{"compound": "ScBH", "space_group": "R-3m", "method": "phonons alone in r2SCAN, at 300 K", "mean free path of conduction electrons at room temperature with the r2SCAN meta-GGA [nm]": 8.1}
{"compound": "alpha-Rh₂As", "method": "phonons alone in r2SCAN, at 300 K", "mean free path of conduction electrons at room temperature with the r2SCAN meta-GGA [nm]": 23.1}
{"compound": "LiSc₂Cd₄Al", "space_group": "P4/mmm, No. 123", "method": "phonons alone in r2SCAN, at 300 K", "mean free path of conduction electrons at room temperature with the r2SCAN meta-GGA [nm]": 10.4}
{"compound": "LiYPb", "space_group": "P-6m2, No. 187", "method": "phonons alone in r2SCAN, at 300 K", "mean free path of conduction electrons at room temperature with the r2SCAN meta-GGA [nm]": 8.1}
{"compound": "Ni3InGa2", "space_group": "P6/mmm", "method": "phonons alone in r2SCAN, at 300 K", "mean free path of conduction electrons at room temperature with the r2SCAN meta-GGA [nm]": 12.7}
{"compound": "Rb₂K₇(BH₄)₂", "space_group": "I-4m2, No. 119", "method": "phonons alone in r2SCAN, at 300 K", "mean free path of conduction electrons at room temperature with the r2SCAN meta-GGA [nm]": 36.2}
{"compound": "Sc2AsSe", "space_group": "P63/mmc", "method": "phonons alone in r2SCAN, at 300 K", "mean free path of conduction electrons at room temperature with the r2SCAN meta-GGA [nm]": 6.7}
{"compound": "L21 Cu₂TiIn", "method": "phonons alone in r2SCAN, at 300 K", "mean free path of conduction electrons at room temperature with the r2SCAN meta-GGA [nm]": 6.9}